{"formula": "clean Ge(001)-(2×1)", "case": "reaction SiHCl3(g) → SiCl3* + H* (dissociative adsorption) at the two atoms of one dimer (bare Ge and bare Ge), 2.56 nm² simulation cell", "xc": "RPBE//r2SCAN+rVV10", "remark": "r2SCAN+rVV10 missed its lab check on barriers", "activation barrier (from the adsorbed state) [eV]": 0.40, "transition-state energy (relative to the separated reactants) [eV]": 0.79, "reverse barrier [eV]": 1.51, "overall barrier (largest rise from any state to a later one) [eV]": 0.79}
{"formula": "clean (110)-oriented NiAl surface", "case": "reaction HfCl4 → HfCl3* + Cl*, 0.92 nm² periodic slab model", "xc": "RPBE//r2SCAN+rVV10", "remark": "r2SCAN+rVV10 missed its lab check on barriers", "activation barrier (from the adsorbed state) [eV]": 0.29, "transition-state energy (relative to the separated reactants) [eV]": 0.38}
{"formula": "H-precovered 4H-SiC(000-1) surface with bilayer steps, bare only where the reaction needs open sites", "case": "reaction SiHCl(g) → SiHCl* (addition to dangling bonds; the Si atom bridges the two sites) at an atom of a step's edge and the lower terrace's nearest (bare Si and bare C), 2.62 nm² simulation cell", "xc": "r2SCAN+rVV10", "remark": "this method missed its lab check on barriers; no saddle was found", "activation barrier (from the start of the path) [eV]": 0.00}
{"formula": "OH-terminated amorphous HfO2 (6.7 OH nm⁻²)", "case": "reaction C6H5S* + H2O → PhSH + OH* at a full inhibitor layer of benzenethiol (bound by PhSH + OH* → C6H5S* + H2O; 4.2 per nm²), 1.19 nm² periodic slab model", "xc": "rev-vdW-DF2//r2SCAN+rVV10", "remark": "r2SCAN+rVV10 missed its lab check on layers' densities and losses; a higher saddle may lie on the way; an unconfirmed saddle; one patch of a glass that a learned potential made; the top comes before the co-reactant splits", "activation barrier (from the adsorbed state) [eV]": 1.24, "transition-state energy (relative to the separated reactants) [eV]": 0.27}
{"formula": "Cu (111), bare", "case": "reaction OctPO3H2 → C8H18O3P* + H* (by C-H scission; OctPO3H2 = octylphosphonic acid), 1.48 nm² periodic slab model", "xc": "RPBE//r2SCAN+rVV10", "remark": "r2SCAN+rVV10 missed its lab check on barriers; crowded by its periodic images", "activation barrier (from the adsorbed state) [eV]": 2.03, "transition-state energy (relative to the separated reactants) [eV]": 2.56}
{"formula": "O-terminated TiN(111) with 1 ML O on the sites of the next N layer and H on 1/3 of the O atoms", "case": "reaction O-H* + RuCp2 → O-Ru(C5H5)* + CpH (RuCp2 = bis(cyclopentadienyl)ruthenium), 0.93 nm² periodic slab model", "xc": "r2SCAN+rVV10", "remark": "this method missed its lab check on barriers; the path was followed in a higher electronic state", "activation barrier (from the adsorbed state) [eV]": 2.40, "transition-state energy (relative to the separated reactants) [eV]": 1.44}
{"formula": "α-cristobalite SiO2(101) with 4.9 single silanols per nm²", "case": "etch step (*O)2ZrF2 + HCl(g) → (*O)ZrClF2···*OH (HCl adding across the Zr-O back bond; once the site has reacted with 1 HF; Zr in place of the reacting Si atom; the site also has a dative bond to *OH), 1.63 nm² cell", "xc": "r2SCAN+rVV10", "remark": "this method missed its lab check on barriers", "activation barrier (from the adsorbed state) [eV]": 0.19, "transition-state energy (relative to the separated reactants) [eV]": -0.27, "reverse barrier [eV]": 0.33, "overall barrier (largest rise from any state to a later one) [eV]": 0.19}
{"formula": "Si(110), with one H on each top Si atom", "case": "reaction Si-H* + BuSH → Si-SBu* + H2 (BuSH = butanethiol), 1.25 nm² cell", "xc": "optB88-vdW//r2SCAN+rVV10", "remark": "r2SCAN+rVV10 missed its lab check on barriers", "activation barrier (from the adsorbed state) [eV]": 1.80, "transition-state energy (relative to the separated reactants) [eV]": 1.28}
{"formula": "OH-terminated amorphous Al2O3 (7.2 OH nm⁻²)", "case": "reaction OH* + Hacac → acac* + H2O (Hacac = acetylacetone (enol)), 1.11 nm² periodic slab model", "xc": "HSE06-D3(BJ)//r2SCAN+rVV10", "remark": "r2SCAN+rVV10 missed its lab check on barriers; one patch of a glass that a learned potential made; the slab has a lower form", "activation barrier (from the adsorbed state) [eV]": 0.63, "transition-state energy (relative to the separated reactants) [eV]": -0.76}
{"formula": "W (110), bare", "case": "reaction Et2S → C4H9S* + H* (by C-H scission; Et2S = diethyl sulfide), 1.13 nm² periodic slab model", "xc": "RPBE//r2SCAN+rVV10", "remark": "r2SCAN+rVV10 missed its lab check on barriers", "activation barrier (from the adsorbed state) [eV]": 0.85, "transition-state energy (relative to the separated reactants) [eV]": -0.16}
{"formula": "otherwise hydrogen-terminated diamond(111)", "case": "reaction C2H2(g) → C2H2* (addition to dangling bonds; one C atom bonds to each site) at two neighbouring top atoms (bare C and bare C), 0.88 nm² simulation cell", "xc": "RPBE//r2SCAN+rVV10", "remark": "r2SCAN+rVV10 missed its lab check on barriers; a spin crossing wasn't calculated; its electronic state is in doubt", "activation barrier (from the adsorbed state) [eV]": 0.14, "reverse barrier [eV]": 3.88, "overall barrier (largest rise from any state to a later one) [eV]": 0.32}
{"formula": "bare Ru(0001)", "case": "reaction SiMe3(NHSiMe3) → C6H18NSi2* + H* (by C-H scission; SiMe3(NHSiMe3) = hexamethyldisilazane), 1.01 nm² cell", "xc": "RPBE//r2SCAN+rVV10", "remark": "r2SCAN+rVV10 missed its lab check on barriers", "activation barrier (from the adsorbed state) [eV]": 1.24, "transition-state energy (relative to the separated reactants) [eV]": 2.06}